Simulation summary

At the HSE06 level, a V_N–F pair near the Al2O3/GaN(0001) heterointerface (0.9 Å into the GaN from interface 2, the N face, (000-1), of GaN against Al2O3) (remark: one site in one model; shallow levels aren't counted) shows a stable charge with the Fermi level at the VBM of GaN of 2 e and a stable charge with the Fermi level at the CBM of GaN of 0.00 e. At the HISS level, an N vacancy with added 2 H near the interface of pseudomorphic Al0.25Ga0.75N on GaN(0001) (1.0 Å into the Al0.25Ga0.75N from interface 1, the Ga face, (0001), of GaN against Al0.25Ga0.75N) (remark: one site in one model; shallow levels aren't counted) shows a stable charge with the Fermi level at the VBM of GaN of 3 e and a stable charge with the Fermi level at the CBM of GaN of -1 e. At the TASK level, Fe_Ga near the interface of the Si3N4-capped polar faces of GaN (3.2 Å into the GaN from interface 1, the Ga face, (0001), of GaN against Si3N4) (remark: one site in one model; shallow levels aren't counted) shows a stable charge with the Fermi level at the VBM of GaN of 0.00 e and a stable charge with the Fermi level at the CBM of GaN of -1 e. At the r2SCAN level, an O vacancy with added NH near the interface of Al2SiO5 on GaN(0001) (0.8 Å into the amorphous Al2SiO5 from interface 1, the Ga face, (0001), of GaN against Al2SiO5) (remark: one site in one model; shallow levels aren't counted) shows a stable charge with the Fermi level at the VBM of GaN of 2 e and a stable charge with the Fermi level at the CBM of GaN of 0.00 e. At the r2SCAN level, interstitial O near the HfO2/GaN(0001) interface (5.4 Å into the GaN from interface 2, the N face, (000-1), of GaN against HfO2, bonded to 4 Ga at charge +2, bonded to 2 Ga + 1 N at charge 0) (remark: one site in one model; shallow levels aren't counted; includes a wider rearrangement of the stack; the defect moves or rebonds away from this site) shows a stable charge with the Fermi level at the VBM of GaN of 2 e and a stable charge with the Fermi level at the CBM of GaN of 0.00 e. According to TASK, interstitial H near the SiO2/GaN(1-100) interface (0.1 Å into the amorphous SiO2 from interface 1, bonded to 1 N at charge +1, bonded to 1 N at charge -1) (remark: one site in one model; shallow levels aren't counted; the H stays a proton, with its electrons on the stack's own atoms; its depth differs with its charge) has a stable charge with the Fermi level at the VBM of GaN of 1 e and a stable charge with the Fermi level at the CBM of GaN of -1 e.